calcium lanthanum nitride Ca4LaN3 (space group R-3m, #166); PBEsol; phonon-limited resistivity along the most conductive direction at 300 K 12.02 μΩ-cm; maximum-to-minimum directional resistivity ratio 37.06; Ziman resistivity ρe-ph at T = 77 K 1.76 μΩ-cm; phonon-limited TCR at 300 K 0.40 % per K; τ_Drude(300 K) 51.5 fs; PBEsol plasma energy 2.31 eV
lithium monosilicide (LiSi) (space group P4/mmm, #123); PBEsol; phonon-limited resistivity along the most conductive direction at 300 K 5.04 μΩ-cm; maximum-to-minimum directional resistivity ratio 2.11; Ziman resistivity ρe-ph at T = 77 K 0.44 μΩ-cm; phonon-limited TCR at 300 K 0.41 % per K; τ_Drude(300 K) 9.8 fs; PBEsol plasma energy 9.03 eV